DFT results

HSEsol predicts that Rb2PdAs2 in Cmcm has a formation energy of -0.61 eV per atom.

r²SCAN+U predicts that K4V7SbO20 in Pc has a volume of 15.1 Å³ per atom.

r²SCAN0 gives KMgBe3F9 in P-6c2 a theoretical band gap of 10.97 eV.

r²SCAN predicts that EuPt3Cu2 in P6/mmm has a magnetic moment of 1.13 μB per atom.

r²SCAN gives Sc2Hf2ZrPt5 in Cmcm a volume of 18.7 Å³ per atom.

HSE06+D3 gives NaBiS2 in I41/amd a magnetic moment of 0.00 μB per atom.

GGA-PBE gives full-Heusler Ru2TaGa a bulk modulus of 243 GPa.

r²SCAN+rVV10 predicts that HgAl2Te4 in C2/m has a magnetic moment of 0.00 μB per atom.